Simulation summary

Experiment gives unstrained Cu2MgS4Si (orthorhombic, Pmn21) a band gap of 3.2 eV. According to HSE06, wurtzite-stannite Cu2MgS4Si (-3.6% biaxial strain in the (010) plane, other dimensions held) has a calculated bandgap energy of 3.26 eV.
At the AM05 level, the niobium boride NbB4 (space group #71) shows an atomic volume of 8.9 Å³/atom.